Within LC-ωPBE-D3(BJ)/SMD//B3LYP-D4, the wet-etch step in which HCl in water breaks the Sc-O bond of the Sc2O3 cluster model Sc(OH)2(H2O)-OSc(OH)2(H2O) (1 M pre-complexed etchant, +3 explicit H2O, new metal-ligand bond forms first) (remark: this method missed its lab check; the change with temperature is unreliable; the metal has fewer neighbors than in many solids, so may react far more easily than its film; the metal may hold too few waters; ωB97M-V's barriers on metals are below measured ones; forms with a further bridge, which can be much lower, were left out) is found to have a base-10 logarithm of the per-bond Eyring rate in s⁻¹ at 80 °C and a pre-associated etchant concentration of 1 mol L⁻¹ of 3.3.
An O atom (bonded to 2 In and 2 Ga; to 1 In and 2 Ga without the defect; 3.84 Å from the defect) at interstitial H (charge -1; as a hydroxyl; nearest metals In at 2.5 Å, In at 2.7 Å, Zn at 2.8 Å, Zn at 2.8 Å and In at 2.9 Å) in amorphous multicomponent oxide with In, Ga and Zn cations in a mole ratio of 2:1:1 was studied in DFT (r2SCAN) (remark: not checked against measurements; a learned potential made the glass; the structure isn't a minimum in HSE06; metals trap two of the electrons, and in HSE06 such forms are almost never as stable as charge +1; includes a lasting rearrangement of the glass; without the cell's charged background, about 0.2 eV higher per unit of positive charge; with the core hole its sign may differ), where its O 1s binding energy shift without final-state effects, relative to the O average in the defect-free film equals -0.12 eV and its defect-induced initial-state shift in the O 1s binding energy of the same atom equals 0.15 eV.
Migration of the Zr_Hf–V_Hf pair in monoclinic HfO2 (path: the lowest for long-range travel along one line, charge -4) was studied in hybrid DFT (HSE06) (remark: not checked against measurements), where its activation energy for migration equals 3.24 eV.
A pair made of F on the N site and B on the Ga site in wurtzite GaN (most favourable atomic arrangement for each defect charge) was studied in hybrid DFT (HSE06) (remark: a charge isn't stable at this strain; not checked against measurements), where its E_form(ε_biax = +2%) − E_form(ε_biax = 0), (001) plane, q = 0 equals 817 meV.
Within HSE06 on r2SCAN geometries, an O atom (bonded to 1 In and 2 Ga at 1.84 to 2.11 Å) in indium gallium oxide (amorphous, 1 In per 1 Ga) (defect-free, melt-quenched sample 1) (remark: such values missed their lab check; a learned potential made the glass) is found to have a nuclear quadrupole coupling constant C_Q of ¹⁷O of 5.43 MHz.
The etch step (*N)2(*NH)SiH + HF(g) → (*N)2SiHF···*NH2 (HF adding across the Si-N back bond (to *NH)) on (0001) surface of β-Si3N4 terminated by NH2 (6.0 nm⁻²) and NH (6.0 nm⁻²) (in-plane cell area of 1.50 nm²) was studied in transition-state theory on HSE06-D3(BJ)//r2SCAN+rVV10 with a ωB97M-V cluster correction (remark: r2SCAN+rVV10 missed its lab check on barriers; a higher saddle may lie on the way), where its log10 of the reaction rate per free site in s⁻¹ from the gas phase at 1 Torr and 250 °C equals -3.0, its log10 of the reaction rate per free site in s⁻¹ from the gas phase at 1 Torr and 600 °C equals -0.8, its log10 of the rate constant in s⁻¹ for reaction from the adsorbed state at 25 °C equals -8.9, its log10 of the rate constant in s⁻¹ for reaction from the adsorbed state at 250 °C equals 0.3 and its log10 of the rate constant in s⁻¹ for reaction from the adsorbed state at 600 °C equals 5.1.
Within transition-state theory on rev-vdW-DF2//r2SCAN+rVV10, the ligand transfer F* + SiCl2(CH3)2 → Cl* + SiFCl(CH3)2, which hands Cl to a top In atom (originally bonded to 3 O and 3 F) on fluorinated In2O3(111) surface of the bixbyite phase at a F coverage of 3.4 nm⁻² (cell area 1.78 nm²) (remark: r2SCAN+rVV10 missed its lab check on barriers) is found to have a log10 of the reaction rate per free site (s⁻¹) from the gas at 1 Torr and 150 °C of -6.6, a log10 of the reaction rate per free site (s⁻¹) from the gas at 1 Torr and 250 °C of -5.4, a log10 of the reaction rate per free site (s⁻¹) from the gas at 1 Torr and 350 °C of -4.5, a log10 of the rate constant (s⁻¹) from the adsorbed state at 150 °C of 1.3, a log10 of the rate constant (s⁻¹) from the adsorbed state at 250 °C of 3.2 and a log10 of the rate constant (s⁻¹) from the adsorbed state at 350 °C of 4.5.
Within DLPNO-CCSD(T)/CBS//B3LYP-D4 plus ωB97M-V/SMD solvation, the Si(SiH3)F2-H + HO2⁻ reaction (aqueous Si-H oxidation, cluster model of Si) (stepwise oxidation mechanism, 3 additional explicit waters, etchant concentration 1 mol/L) (remark: this method missed its lab check) is found to have a G_rel of the reactant complex (RC) at 25 °C, with the infinitely separated reactants set to zero of 25.0 kJ/mol, a Gibbs free energy of the intermediate (adduct) relative to the separated reactants at 25 °C of -46.0 kJ/mol, a relative Gibbs energy of TS2 at 25 °C (forming H-O, breaking Si-H and O-O, transferring H, separated reactants = 0) of 6.5 kJ/mol and a G(product complex) − G(separated reactants) at 25 °C of -508.5 kJ/mol.
a thermal ALD recipe for Al3Ti that doses TiF4, Al(N(CH3)2)3 and H2 in that order onto the Al-terminated Al3Ti(110) substrate (doses: 10 Pa for 2 s then 100 Pa for 10 s then 100 Pa for 10 s, with 5 s purges) was studied in a mean-field microkinetic model on r2SCAN+rVV10//rev-vdW-DF2 (worse than guessing on published processes) (remark: this model missed its lab check; saturation is unsure, as dense layers rebuild the surface; no growth of Al3Ti, with solid TiN favoured; that may be false, as this functional puts deposition too far uphill; not yet steady), where its net GPC (Al, 300 °C) equals -0.0075 atoms/nm² and its net GPC (Ti, 300 °C) equals 0.00 atoms/nm².
the Σ25 (430)[001] symmetric tilt grain boundary in CsCl-type RuAl was studied in RPBE (remark: not checked against measurements; may depend on the cell's size), where its GB energy equals 1.325 J m⁻².
The reaction O-H* + Ru(tmm)(CO)3 → O-Ru(CO)3(tmm·H)* (Ru(tmm)(CO)3 = tricarbonyl(trimethylenemethane)ruthenium) at a full inhibitor layer of tris(dimethylamino)(methyl)silane (bound by SiMe(NMe2)3 + H* → SiC5H15N2* + C2H7N; 1.4 per nm²) on amorphous SiO2 with 4.1 OH per nm² (1.45 nm² cell, gas at 10 Pa) was studied in transition-state theory on ωB97M-V//r2SCAN+rVV10 (remark: not checked against measurements; from a constrained structure, not a true saddle; one patch of a glass that a learned potential made; the slab has a lower form; with estimated vibrations), where its kB T² d ln k/dT for the reaction from the adsorbed state at 250 °C equals 1.53 eV, its lg(k/s⁻¹) for the reaction starting from the adsorbed state, 250 °C equals -2.8, its log10(k_−1/s⁻¹) for the reverse step at 250 °C equals 0.6 and its log10(r_fwd / s⁻¹) per site at 250 °C, reverse reaction neglected equals -10.6.
Within CCSD(T)//ωB97X-D3(BJ), gaseous HfCpCl2 (name: dichloro(cyclopentadienyl)hafnium) (remark: not checked against measurements; a ground state's spin is unsure) is found to have an electron affinity E(optimized neutral) − E(optimized anion) of 0.85 eV and a vertical detachment energy (VDE) of the anion of 0.98 eV.
Within RPBE on r2SCAN+rVV10 geometries, a short-circuited metal-ferroelectric-metal capacitor of P4mm BaTiO3(001) with RuO2-terminated SrRuO3(001) as the metal (17 cation planes thick, ending in BaO, cubic perovskite SrRuO3 strained to fit the film, abrupt single-domain model, with Ca in place of all the outermost cations at its top interface) (remark: not checked against measurements) is found to have a [E(P↑) − E(P↓)]/A of -0.06 J m⁻².
an extra H atom in amorphous WSi2 (in one cell, at the highest saddle of the easiest endless path, with nearby atoms W 1.82, W 1.85, Si 2.01, Si 2.05 Å away, without zero-point energy) was studied in PBEsol on rescaled r2SCAN geometries (remark: not checked against measurements; a cell of the glass isn't fully settled; for H in metallic glasses such barriers are mostly above the measured ones; a learned potential made the glass), where its permeation activation energy (per atom, referenced to gas-phase H2) equals 0.82 eV and its Ea for diffusion equals 0.91 eV.
Within scalar-relativistic r2SCAN, the calcium–bromine neutral-atom pair in isolation (lowest state found, impact parameter b = 0, vs. Ecm) (remark: not checked against measurements) is found to have a r_min at 1 eV of 1.876 Å, a r_min at 3 eV of 1.800 Å, a r_min at 10 eV of 1.625 Å, a r_min at 30 eV of 1.376 Å, a r_min at 100 eV of 1.058 Å and a r_min at 300 eV of 0.792 Å.
Sn on Zn's site in wurtzite ZnO in P63mc (charge +1, spin 1/2, about C3v symmetry, nucleus: O with 4 Zn at 1.96 to 1.99 Å, 3.79 Å from the atom with the most spin, mean of 9 alike) was studied in hybrid DFT (HSE06) (remark: probably depends on the cell's size), where its atomic p spin population ρp (PAW sphere) equals 0.003 electrons.
Within transition-state theory on rev-vdW-DF2//r2SCAN+rVV10, the reaction C2H5O* + H2O → EtOH + OH* at a full inhibitor layer of ethanol (bound by EtOH + OH* → C2H5O* + H2O; 4.1 per nm²) on amorphous TiO2 with 4.1 OH/nm² (supercell area 1.46 nm², p_gas = 10 Pa) (remark: r2SCAN+rVV10 missed its lab check on layers' densities and losses; one patch of a glass that a learned potential made) is found to have a kB T² d ln k/dT for the reaction from the adsorbed state at 250 °C of 0.69 eV, a lg(k/s⁻¹) for the reaction starting from the adsorbed state, 250 °C of 6.1, a log10(k_−1/s⁻¹) for the reverse step at 250 °C of 11.1 and a log10 γ (γ = reaction probability per collision) at 250 °C of -4.7.
Within ωB97M-V/SMD//B3LYP-D4 with no outer waters, [Zr(C6H6O7)(H2O)5]2+ in water (square antiprismatic, singlet, ligand bound by 1 alcohol O and 2 carboxyl O, protonated at carboxyl O ×2; ligand, in any protonation state: citrate) is found to have a highest occupied MO energy of -10.057 eV, a lowest virtual orbital energy εL (possibly a diffuse state) of 0.343 eV, an implicit-solvent free energy of solvation of -927.6 kJ/mol and a dipole moment about the center of mass of 23.34 D.
Substitutional Mg on the Mo site at an edge dislocation with a ⟨100⟩ Burgers vector in Mo in Im-3m (⟨100⟩(011) slip system, dislocation line along ⟨011⟩, one defect every 8.9 Å along the dislocation) was studied in RPBE on PBEsol geometries (remark: the same calculation in r2SCAN missed its lab check in other metals), where its defect–dislocation binding energy, positive for attraction equals 0.88 eV.
Within r2SCAN-D4//ωB97X-D3(BJ), dissociative electron ionisation of an isolated CF2Cl molecule giving neutral CFCl, F⁺ and 2 outgoing electrons (remark: not checked against measurements) is found to have a 0 K thermochemical limit for the reaction of 21.77 eV.
The reaction Ru(tmm)(CO)3 → Ru(tmm)(CO)2* + CO* (Ru(tmm)(CO)3 = tricarbonyl(trimethylenemethane)ruthenium) at a full inhibitor layer of pyridine (bound by pyridine → C5H4N* + ½ H2; 4.5 per nm²), less one molecule per cell, on bare (100) face of TiN (supercell area of 1.78 nm²) was studied in r2SCAN+rVV10 (remark: not checked against measurements), where its transition-state energy referenced to the reactants at infinite separation equals 1.40 eV, its transition-state energy relative to the adsorbed state equals 1.88 eV, its transition-state destabilization by the inhibitor (positive if raised), inhibited minus uninhibited surface at their respective best sites equals 2.17 eV and its reaction energy from the separated reactants to the adsorbed products equals 0.31 eV.
Within B2GP-PLYP-D3(BJ)//ωB97X-D3(BJ), the gas-phase ion-pair formation e⁻ + CuCp(OH) → Cu(OH)⁻ + Cp⁺ + e⁻ (remark: not checked against measurements; the double hybrid and the other functionals disagree) is found to have a 0 K thermochemical limit for the reaction of 8.65 eV.
a stack of two oppositely oriented HfS2 monolayers halfway between the AbC AcB and AbC BaC arrangements (bottom-up stacking notation, uppercase anions, clamped-ion calculation in an external out-of-plane field D/ε0 (up is positive)) was studied in r2SCAN+rVV10 (remark: not checked against measurements), where its stacking energy ΔE_stack relative to the AbC AcB registry (applied out-of-plane field 2 V/nm) equals 12.16 meV per unit cell.
SiCl(CH3)2* on Ir(111) was studied in RPBE//rev-vdW-DF2 (remark: the same calculation in rev-vdW-DF2 missed its lab check), where its energy of formation from CH4(g), SiH4(g), HCl(g) and H2(g) equals -0.85 eV.